Simulation summary

monoclinic Ba4Sr2N3H3 (space group C2/m, monoclinic) by WC (remark: doubtful: it includes the strain energy of another functional's geometry) → Ba2NH–Sr2NH mixing energy (P-3m1 endmembers as reference) 4.135 meV/atom